Computed values

Ni<sub>2</sub>HfSb (space group P6<sub>3</sub>/mmc, #194) / DFT-r2SCAN / first-neighbor distance r(Ni–Ni): 2.53 Å / Ni–Sb nearest-neighbor distance: 2.54 Å / Ni–Hf nearest-neighbor distance: 2.72 Å
RuPS (space group P2<sub>1</sub>, #4) / r2SCAN shifted to the HSE06 gap / theoretical absorption edge offset above E<sub>g</sub>: 0.38 eV / absorption threshold for vertical transitions at α = 10 μm⁻¹: 2.25 eV / α<sub>dir</sub>(589 nm): 0.00 per μm / η<sub>max</sub> of an ideal 0.5 μm thick solar cell (direct transitions only): 15.2 %
V<sub>7</sub>Au (space group I4/mmm, #139) / DFT-r2SCAN / worst-axis ρ<sub>0λ</sub>: 13.0 ×10⁻¹⁶ Ω m²
Tl<sub>3</sub>Mn<sub>2</sub>SnCl<sub>9</sub> (space group P-3m1, #164) / r2SCAN+U+rVV10 / electron effective mass m*: 0.57 m_0
Ru2AuAl3 (space group Cmmm) / DFT-r2SCAN / bare plasma frequency ω<sub>pl</sub>: 4.17 eV / Fermi velocity v<sub>F</sub> (rms): 7.34 ×10⁵ m/s / resistivity–mean free path product (ρλ): 22.9 ×10⁻¹⁶ Ω m² / ħω_p,min: 3.85 eV / maximum plasma frequency: 4.43 eV / ρλ along the most favorable axis: 19.6 ×10⁻¹⁶ Ω m²
Sr<sub>2</sub>LaSb<sub>2</sub> (space group P-3m1, #164) / r2SCAN+rVV10 (remark: metallic, and in good metals electrons carry most of the heat) / K/G: 2.19 / longitudinal elastic wave velocity (v<sub>l</sub>): 3.48 km/s / transverse elastic wave velocity v<sub>t</sub>: 1.85 km/s / average elastic wave velocity v<sub>m</sub>: 2.07 km/s / Debye temp.: 184 K / glass limit of κ<sub>lat</sub>: 0.36 W/m-K
Sr<sub>2</sub>Mn<sub>2</sub>O<sub>5</sub> (space group Pbam, #55) / r2SCAN+U / elastic constant C<sub>44</sub>: 84.6 GPa / elastic constant C<sub>55</sub>: 93.4 GPa / elastic constant C<sub>66</sub>: 86.2 GPa
U2Ir2In (space group P4/mbm) / DFT-r2SCAN / bulk modulus: 136 GPa
KEu(SeO<sub>4</sub>)<sub>2</sub> (space group P-1, #2) / DFT-r2SCAN / m<sub>e</sub>* (DOS): 9.5 m_0 / effective density of states at the conduction band edge at 300 K: 7.4e+20 per cm³ / energy of the next same-spin conduction band above the lowest conduction band: 0.00 eV / ΔE from CBM to opposite-spin CBM: 3.90 eV / hole eff. mass: 17 m_0 / density of states effective mass of holes: 11 m_0
Ba<sub>3</sub>Ir<sub>4</sub>In<sub>4</sub> (space group I-43m, #217) / DFT-r2SCAN / shear modulus of elasticity: 34.2 GPa / elastic modulus (E): 90.1 GPa / Poisson's ratio ν: 0.32 / ρ: 9.56 g/cc / hydrostatic bulk modulus: 82.5 GPa / universal anisotropy factor A<sub>U</sub>: 0.16
C15H18O3S2 (space group Cc) / DFT-HSE06 / theoretical E<sub>g</sub> (direct): 3.47 eV / theoretical fundamental gap including spin–orbit effects: 3.47 eV
Ca<sub>3</sub>Pd<sub>2</sub>P<sub>4</sub> (space group C2/m, #12) / DFT-r2SCAN / ⟨q<sub>Bader</sub>⟩(Ca): 1.44 e / ⟨q<sub>Bader</sub>⟩(Pd): -0.63 e / ⟨q<sub>Bader</sub>⟩(P): -0.76 e
Ba<sub>2</sub>Mg<sub>7</sub>F<sub>18</sub> (space group P-1, #2) / DFT-r2SCAN / non-SOC r2SCAN band gap: 8.30 eV
Sc8N5 (space group R-3m) / DFT-r2SCAN / ratio of absorption cross-section to particle volume for a small sphere suspended in water at wavelengths of 400 to 700 nm: 26 μm²/μm³ / ratio of absorption cross-section to particle volume for a small sphere suspended in water at wavelengths of 700 to 1350 nm: 9.8 μm²/μm³
RbK2PuI6 (space group R3) / r2SCAN+rVV10 / m<sub>e</sub>* (DOS): 17 m_0 / effective density of states at the conduction band edge at 300 K: 1.7e+21 per cm³ / energy of the next same-spin conduction band above the lowest conduction band: 0.01 eV / ΔE from CBM to opposite-spin CBM: 1.72 eV / density of states effective mass of holes: 18 m_0 / effective density of states at the valence band edge at 300 K: 1.9e+21 per cm³
MgAg14In (space group Amm2) / DFT-r2SCAN / silver 4d density of states at the Fermi energy per eV per silver atom: 0.046 / indium 5s density of states at the Fermi energy per eV per indium atom: 0.13 / indium 5p density of states at the Fermi energy per eV per indium atom: 0.64
W<sub>2</sub>Fe<sub>3</sub>Ga<sub>2</sub> (space group R3m, #160) / DFT-r2SCAN / magnetic moment: 0.00 μB/atom
SrIn2SnO6 (space group R3) / r2SCAN shifted to the HSE06 gap / absorption threshold for vertical transitions at α = 1 μm⁻¹: 3.48 eV / theoretical absorption edge offset above E<sub>g</sub>: 0.46 eV / absorption threshold for vertical transitions at α = 10 μm⁻¹: 4.17 eV / α<sub>dir</sub>(589 nm): 0.00 per μm / η<sub>max</sub> of an ideal 0.5 μm thick solar cell (direct transitions only): 1.5 %
clinopyroxene CaFeSi<sub>2</sub>O<sub>6</sub> / GW (G0W0@r2SCAN) / theoretical E<sub>g</sub> (direct): 3.12 eV / theoretical fundamental gap including spin–orbit effects: 3.11 eV / Z<sub>VBM</sub>: 0.63 / quasiparticle weight at the conduction band minimum: 0.65
BaRu3O12 (space group R3c) / DFT-r2SCAN / absolute value of eQV_zz/h at the ruthenium nucleus: 114 MHz / Ru NQR frequency ν<sub>NQR</sub> (highest line): 32.9 MHz
YPd<sub>4</sub>Ga<sub>6</sub> (space group P-6m2, #187) / DFT-r2SCAN / unscreened Drude plasma frequency ħω_p: 5.22 eV / minimum unscreened ħω_p over polarizations: 4.54 eV / first (lowest) plasmon energy: 13.56 eV / Q<sub>LSP</sub> (−ε′/ε″) at 633 nm: 0.73 / total solar absorptance of an opaque surface: 30 % / daylight transmittance of a 10 nm film: 27 %
RbMnIO6 (space group P312) / DFT-HSE06 / theoretical band gap: 4.11 eV
CaLa<sub>4</sub>Zn<sub>5</sub> (space group P4/mmm, #123) / DFT-r2SCAN (remark: metallic, and in good metals electrons carry most of the heat) / K/G: 1.74 / longitudinal elastic wave velocity (v<sub>l</sub>): 3.71 km/s / transverse elastic wave velocity v<sub>t</sub>: 2.11 km/s / average elastic wave velocity v<sub>m</sub>: 2.35 km/s / Debye temp.: 236 K / glass limit of κ<sub>lat</sub>: 0.50 W/m-K
Hf<sub>3</sub>Ni<sub>2</sub>Au<sub>3</sub> (space group P-62m, #189) / DFT-r2SCAN / absolute value of eQV_zz/h at the nickel nucleus: 19.5 MHz / Ni NQR frequency ν<sub>NQR</sub> (highest line): 9.76 MHz
La<sub>5</sub>Ni<sub>2</sub>Ge<sub>5</sub> (space group C2/m, #12) / DFT-r2SCAN / 450 nm reflectance: 46 % / 550 nm reflectance: 47 % / 633 nm reflectance: 47 % / 650 nm reflectance: 47 %
ZrTiGe (space group I4/mmm, #139) / DFT-r2SCAN / first-neighbor distance r(Ti–Ti): 2.72 Å / Ti–Ge nearest-neighbor distance: 2.73 Å / Zr–Ge nearest-neighbor distance: 2.81 Å
AuRhTe<sub>4</sub> (space group C2/m, #12) / r2SCAN+rVV10 / Rh–Te nearest-neighbor distance: 2.63 Å / Au–Te nearest-neighbor distance: 2.70 Å
Sc<sub>6</sub>Ru<sub>5</sub>As (space group Immm, #71) / DFT-r2SCAN / elastic constant C<sub>11</sub>: 218 GPa / elastic constant C<sub>12</sub>: 92.3 GPa / elastic constant C<sub>13</sub>: 114 GPa / elastic constant C<sub>22</sub>: 222 GPa / elastic constant C<sub>23</sub>: 101 GPa / elastic constant C<sub>33</sub>: 217 GPa
NaAlNpO<sub>5</sub> (space group C2/c, #15) / r2SCAN+U / formation energy from the elements: -2.88 eV per atom
Y<sub>5</sub>Cu<sub>2</sub>In (space group I4/mcm, #140) / DFT-r2SCAN / volume per atom: 25.7 A^3/atom
Tb<sub>3</sub>Ir<sub>3</sub>Ga<sub>8</sub> (space group Immm, #71) / DFT-r2SCAN / density of states at the Fermi level: 0.44 per eV per atom
K<sub>2</sub>PdS<sub>8</sub>O<sub>26</sub> (space group P-1, #2) / DFT-HSE06 / theoretical E<sub>g</sub> (direct): 3.81 eV / theoretical fundamental gap including spin–orbit effects: 3.77 eV